Computed values

* ordered Cd0.6Zn0.4Te (space group Imm2, #44): r²SCAN electron effective mass 0.10 m_e
* LiScNiSi (space group F-43m, #216), -1.2% (001) biaxial strain: r²SCAN lowest optical phonon at the zone centre (negative if imaginary) 214.8 cm⁻¹
* InBiTa2O8 (space group P-1, #2), +1.6% equibiaxial strain in (001), other strain components zero: vdW-DF3-opt2 calculated band gap 3.04 eV
* ordered In0.5Ga0.5S0.25Se0.75 (space group Pm, #6), -2% (001) biaxial strain: r2SCAN+D3(BJ) energy relative to the unstrained cell 7.012 meV/atom, mean in-plane stress, positive in tension -2.214 GPa
* PdAuNiSn2 (space group P3m1, #156): GGA-PBEsol density of states within about 0.2 eV of the Fermi level 0.409 states/eV per atom
* Sc4As3Se (space group Cmmm, #65): GGA-PBEsol density of states within about 0.2 eV of the Fermi level 0.241 states/eV per atom
* Hf3SeS5 (space group R3, #146): r2SCAN+D3(BJ) electron effective mass 0.60 m_e
* Ti2PtAl3 (space group Cmmm, #65): EAM (force field) (remark: doubtful: it relaxed to a cell whose proportions differ from the given one's by over 8%) lowest optical phonon at the zone centre (negative if imaginary) 81.84 cm⁻¹
* Al5P2As2N (space group R3m, #160): HSE formation energy -0.58 eV/atom
* Cd4SeTe3 (space group Cmmm): r2SCAN+SOC density of states within about 0.2 eV of the Fermi level 0.349 states/eV per atom
* MgBr2 (space group I-42d, #122): r²SCAN (remark: without LO-TO splitting) highest zone-center phonon 301 cm-1
* YAuSO (space group Cm): GGA-PBEsol highest zone-centre vibration of the computed cell 538.4 cm⁻¹
* RbAg2H3 (space group Immm, #71): r²SCAN formation energy 0.06 eV/atom
* PbHfO3 (space group R3c, #161): GGA-PBEsol mean electronic relative permittivity 6.117, long-wavelength refractive index (mean over directions) 2.473, birefringence (extraordinary less ordinary index) -0.044
* Na2HgSnSe3S (space group P1): SevenNet-0 (machine-learned potential) bulk modulus 25 GPa
* SrTiF5 (space group C2/c), at 1.5 GPa: GGA-PBEsol magnetic moment 0.14 μB/atom